{"compound": "PrCuCd intermetallic", "space_group": "P6̄2m", "method": "r2SCAN", "shear modulus [GPa]": 22.0, "Young modulus [GPa]": 59.6, "ν": 0.35, "crystallographic density Dx [g cm⁻³]": 7.77, "bulk modulus under hydrostatic loading [GPa]": 68.0, "universal anisotropy index (5G_V/GR + KV/KR − 6)": 0.97}
{"compound": "Sr2InSbO6", "space_group": "P21/c", "method": "r2SCAN", "shear modulus [GPa]": 75.8, "Young modulus [GPa]": 195, "ν": 0.29, "crystallographic density Dx [g cm⁻³]": 6.30, "bulk modulus under hydrostatic loading [GPa]": 153, "universal anisotropy index (5G_V/GR + KV/KR − 6)": 0.05, "experimental value": "Sr2InSbO6 (cubic, Fm-3m): density = 6.34 g/cm³"}
{"compound": "MgGa2HfO6", "space_group": "R3", "method": "r2SCAN", "shear modulus [GPa]": 82.8, "Young modulus [GPa]": 217, "ν": 0.31, "crystallographic density Dx [g cm⁻³]": 6.94, "bulk modulus under hydrostatic loading [GPa]": 186, "universal anisotropy index (5G_V/GR + KV/KR − 6)": 0.38}
{"compound": "Bi₂SnS₄ (bismuth tin sulfide)", "space_group": "R3̄m", "method": "r2SCAN+rVV10", "shear modulus [GPa]": 23.1, "Young modulus [GPa]": 57.9, "ν": 0.25, "crystallographic density Dx [g cm⁻³]": 6.16, "bulk modulus under hydrostatic loading [GPa]": 35.6, "universal anisotropy index (5G_V/GR + KV/KR − 6)": 1.5}
{"compound": "MnPt₅Ge (manganese platinum germanide)", "space_group": "P4/mmm", "method": "r2SCAN", "shear modulus [GPa]": 78.4, "Young modulus [GPa]": 209, "ν": 0.33, "crystallographic density Dx [g cm⁻³]": 16.7, "bulk modulus under hydrostatic loading [GPa]": 210, "universal anisotropy index (5G_V/GR + KV/KR − 6)": 0.37}
{"compound": "Sc₃Ru₂Ga₄ intermetallic", "space_group": "C2/m", "method": "r2SCAN", "shear modulus [GPa]": 60.3, "Young modulus [GPa]": 154, "ν": 0.28, "crystallographic density Dx [g cm⁻³]": 6.70, "bulk modulus under hydrostatic loading [GPa]": 113, "universal anisotropy index (5G_V/GR + KV/KR − 6)": 0.31}
{"compound": "Cr₉CoB₆ (chromium cobalt boride)", "space_group": "I4/m", "method": "r2SCAN", "shear modulus [GPa]": 193, "Young modulus [GPa]": 441, "ν": 0.14, "crystallographic density Dx [g cm⁻³]": 6.72, "bulk modulus under hydrostatic loading [GPa]": 206, "universal anisotropy index (5G_V/GR + KV/KR − 6)": 0.10}
{"compound": "BaMgRhGa₂ intermetallic", "space_group": "P4/mmm", "method": "r2SCAN", "shear modulus [GPa]": 38.4, "Young modulus [GPa]": 96.3, "ν": 0.26, "crystallographic density Dx [g cm⁻³]": 5.70, "bulk modulus under hydrostatic loading [GPa]": 65.2, "universal anisotropy index (5G_V/GR + KV/KR − 6)": 1.8}
{"compound": "MoMnFeAl", "space_group": "F-43m", "method": "r2SCAN", "shear modulus [GPa]": 92.0, "Young modulus [GPa]": 229, "ν": 0.25, "crystallographic density Dx [g cm⁻³]": 7.23, "bulk modulus under hydrostatic loading [GPa]": 150, "universal anisotropy index (5G_V/GR + KV/KR − 6)": 0.73}
{"compound": "NaCdVO₄ (sodium cadmium vanadium oxide)", "space_group": "Cmcm", "method": "r2SCAN", "shear modulus [GPa]": 16.2, "Young modulus [GPa]": 44.9, "ν": 0.38, "crystallographic density Dx [g cm⁻³]": 4.37, "bulk modulus under hydrostatic loading [GPa]": 57.1, "universal anisotropy index (5G_V/GR + KV/KR − 6)": 22}
{"compound": "PbFe₃PO₁₄SH₆", "space_group": "R3m", "method": "r2SCAN+U", "shear modulus [GPa]": 46.7, "Young modulus [GPa]": 115, "ν": 0.23, "crystallographic density Dx [g cm⁻³]": 4.28, "bulk modulus under hydrostatic loading [GPa]": 71.8, "universal anisotropy index (5G_V/GR + KV/KR − 6)": 0.11, "experimental value": "density = 4.295 g/cm³ (corkite)"}
{"compound": "filled skutterudite Os₄NdSb₁₂", "method": "r2SCAN", "shear modulus [GPa]": 60.2, "Young modulus [GPa]": 153, "ν": 0.27, "crystallographic density Dx [g cm⁻³]": 9.58, "bulk modulus under hydrostatic loading [GPa]": 110, "universal anisotropy index (5G_V/GR + KV/KR − 6)": 0.40}
{"compound": "Cu₄AgBi intermetallic", "space_group": "F4̄3m", "method": "r2SCAN", "shear modulus [GPa]": 38.9, "Young modulus [GPa]": 105, "ν": 0.35, "crystallographic density Dx [g cm⁻³]": 10.5, "bulk modulus under hydrostatic loading [GPa]": 113, "universal anisotropy index (5G_V/GR + KV/KR − 6)": 0.07}
{"compound": "Y12Fe6In", "space_group": "Im-3", "method": "r2SCAN", "shear modulus [GPa]": 28.7, "Young modulus [GPa]": 73.1, "ν": 0.27, "crystallographic density Dx [g cm⁻³]": 5.29, "bulk modulus under hydrostatic loading [GPa]": 53.8, "universal anisotropy index (5G_V/GR + KV/KR − 6)": 0.06}
{"compound": "Ni₆CuAl intermetallic", "space_group": "P4/mmm", "method": "r2SCAN", "shear modulus [GPa]": 89.2, "Young modulus [GPa]": 233, "ν": 0.31, "crystallographic density Dx [g cm⁻³]": 8.47, "bulk modulus under hydrostatic loading [GPa]": 203, "universal anisotropy index (5G_V/GR + KV/KR − 6)": 1.4}
{"compound": "Ba₂CuAs₂O₈", "space_group": "P1̄", "method": "r2SCAN", "shear modulus [GPa]": 23.9, "Young modulus [GPa]": 63.1, "ν": 0.32, "crystallographic density Dx [g cm⁻³]": 5.14, "bulk modulus under hydrostatic loading [GPa]": 54.1, "universal anisotropy index (5G_V/GR + KV/KR − 6)": 2.5}